Computed values

Calculations on cubic intermetallic AgIr3 (#221) with PET-OMat-S (machine-learned potential) yield an enthalpy of mixing ΔH_mix with respect to pure Fm-3m iridium and Fm-3m silver of 463.1 meV atom⁻¹.